compound  space group  case  method  remark  result
bare Cu(111) surface  -  reaction Ru(EtCp)2 → C14H17Ru* + H* (by C-H scission; Ru(EtCp)2 = bis(ethylcyclopentadienyl)ruthenium) at a full inhibitor layer of iodoethane (bound by EtI → C2H5* + I*; 2.7 per nm²), less one molecule per cell,, supercell area of 1.48 nm²  r2SCAN+rVV10  not checked against measurements  E(adsorbed products) − E(separated reactants) -0.87 eV
clean TiN(100)  -  Mo(C6H6)2 adsorbed on a full inhibitor layer of acetylacetone (enol) (bound by Hacac → C5H7O2* + ½ H2; 3.4 per nm²), less one molecule per cell,, supercell area of 1.78 nm²  optB88-vdW//r2SCAN+rVV10  not checked against measurements; a structure isn't fully relaxed; its electronic state is in doubt  ΔE_ads for the molecularly adsorbed state (negative = stable) -0.65 eV
w-BeO:Zn with Zn at 50% of cation sites  -  no applied stress, one SQS realization with cell contents Be24Zn24O48  LDA  the same calculation in HSE06 missed its lab check  calculated band gap (counting any defect levels) 2.63 eV
amorphous TiO2 film surface with an areal OH density of 4.1/nm²  -  reaction O-H* + MoO2Cl2 → O-MoO2Cl* + HCl at a full inhibitor layer of acetic acid (bound by AcOH + OH* → C2H3O2* + H2O; 4.1 per nm²), less one molecule per cell,, 1.46 nm² periodic slab, gas held at 10 Pa  transition-state theory on HSE06-D3(BJ)//r2SCAN+rVV10  not checked against measurements; one patch of a glass that a learned potential made; with estimated vibrations  log10(r_net / s⁻¹) per site at 250 °C, competing reactions neglected 3.2; log10(r_net / s⁻¹) per site at 400 °C, competing reactions neglected 2.3; log10(r_net / s⁻¹) per site at 550 °C, competing reactions neglected 1.8
gas-phase reaction MoO2Cl2 + H2O → MoO2Cl(OH) + HCl  -  -  r2SCAN-D4//PBE0-D3(BJ)  not checked against measurements  enthalpy of reaction at 298 K 23.4 kJ mol⁻¹
β-ZrF4(100)  -  reaction Zr* + CO(g) → Zr(CO)* at a top Zr atom (originally bonded to 6 F), 1.54 nm² cell  rev-vdW-DF2//r2SCAN+rVV10  not checked against measurements  ΔE of ligand uptake -0.35 eV
OH-covered a-Ta2O5 with 4.7 OH nm⁻²  -  reaction O-HfCl3* + H2O → O-HfCl2(OH)* + HCl (co-reactant's ligand exchange; following O-H* + HfCl4 → O-HfCl3* + HCl; the grafted Hf is bonded to two O and one OH of the surface), surface supercell of 1.27 nm²  transition-state theory on HSE06-D3(BJ)//r2SCAN+rVV10  r2SCAN+rVV10 missed its lab check on barriers; a lower path may exist; one patch of a glass that a learned potential made; other bonds change too; the barrier may be largely the molecule's release from another site; the products lie above the transition state  log10 of the rate constant in s⁻¹ from the adsorbed state at 400 °C 6.8
TiO2 in the rutile structure with Zr occupying 1 of the Ti sites in 8 formula units  -  P1 structure, (101) film constrained to the MoO2 lattice, directions refer to the ideal rutile unit cell  PBEsol  not checked against measurements; for one orientation of the dopants; the cell is polar, so this may be a frozen ferroelectric's response; undoped rutile TiO2 comes out much too soft; includes local shifts around the defects  ionic contribution to the polarization based on formal charges 9.5 μC/cm2
anatase TiO2 with 1 La for Ti and 1 Ta for Ti in 16 formula units  -  lowest arrangement found, stress-free, space group C2, the ideal anatase cell's axes a ≤ b  LDA  the same calculation in PBEsol on the r2SCAN+rVV10 structure missed its lab check  high-frequency dielectric constant along a 6.33; ε^∞_bb 6.33; ε_∞ (E ∥ c) 5.66
a free-standing (111) film of 2 cation layers cut from polar orthorhombic (Pca21) HfO2  -  polar axis c, with 4 H2O taken up on each face per 45 Å² cell  r2SCAN+rVV10  not checked against measurements  bulk energy difference ΔE, parent phase minus monoclinic (P21/c) phase 44.8 meV per cation
aqueous half-reaction [Ru(C4H4O6)(H2O)4]⁺ + e⁻ ⇌ [Ru(C4H4O6)(H2O)3] + H2O  -  ligand, in any protonation state: L-tartrate  r2SCAN-D4/SMD//B3LYP-D4 with no outer waters and a literature proton hydration energy  the same calculation in ωB97M-V/SMD missed its lab check; the method's mean absolute error on like measurements is 0.26 V  standard reduction potential E° versus the standard hydrogen electrode -0.27 V
interstitial Al in amorphous MoN  -  inserted into the largest voids, then relaxed, average over sites  r2SCAN  this method missed its lab check; a learned potential made the glass; other atoms move most in some hops; single hops understate the barrier to diffusion  min E_m (single hop) 1.59 eV; saddle-point solution energy of the lowest-barrier hop vs. bulk Al 0.42 eV
O-deficient orthorhombic Pca2_1 Hf0.5Zr0.5O2 with uncompensated vacancies on 1.56% of the O sites  -  (111) film, equibiaxial strain +2%, one SQS realization, cell contents Hf16Zr16O63  PBEsol  not checked against measurements  unit-cell parameter a 5.288 Å; unit-cell edge b 5.077 Å; cell parameter c 5.081 Å
B4C  Cm  interstitial P  HSE06  a lower state may be missing; this method missed its lab check on levels  ZPL energy for hole capture by the -1 charge state 1.93 eV; E_rel (h⁺ capture at q = -1) 0.21 eV; average phonon energy for hole capture in charge state -1 104 meV; lower bound on the Huang–Rhys factor S for hole capture in charge state -1 2.1; classical hole capture barrier (q = -1) 3.43 eV; PL peak position for radiative hole capture by the -1 charge state 1.71 eV
Y-Pd compound Y3Pd2  R-3  geometry optimized at the r²SCAN level  PBEsol + Boltzmann transport with a constant mean free path  not checked against measurements; a lower, magnetic state may exist  transverse orbital magnetoresistance Δρ/ρ at Bλ = 100 T nm (averaged over three axes) 5.1 %; transverse orbital magnetoresistance Δρ/ρ at Bλ = 1000 T nm (averaged over three axes) 110 %; longitudinal orbital MR (three-axis average, field × mean free path = 100 T nm) 3.0 %; longitudinal orbital MR (three-axis average, field × mean free path = 1000 T nm) 48 %
the Σ83 (119)[1-10] symmetric tilt grain boundary in diamond-cubic C  -  -  r2SCAN  not checked against measurements; a lower structure may exist; may not be converged  work of separation (W_sep) 7.04 J m⁻²